DFT results

When Ta4ScB6 (space group Cmmm) is calculated with r²SCAN, the atomic volume is 10.8 Å³/atom.

We ran r²SCAN on Sr5Ag (space group C2/m) and found that its atomic volume is 47.4 Å³/atom.

When AgAuSe2 (space group C2/m) is calculated with r²SCAN, the atomic volume is 23.2 Å³/atom.

When Fe2Al (space group P-3m1) is calculated with r²SCAN, the atomic volume is 12.3 Å³/atom.

When GaNi2Hf2 (space group Cmmm) is calculated with r²SCAN, the atomic volume is 15.9 Å³/atom.

We ran r²SCAN+rVV10 on NiTaSe3 (space group Ama2) and found that its atomic volume is 22.5 Å³/atom.

We ran r²SCAN on Pt5PdCo4 (space group P4/mmm) and found that its atomic volume is 13.7 Å³/atom.

When BaWO3(SeO3) (space group P21/c) is calculated with r²SCAN, the atomic volume is 14.9 Å³/atom.